Calculated properties

Task: estimate the DFT-PBE result for BiCeY (I4/mmm).
Answer: formation enthalpy -0.67 eV atom⁻¹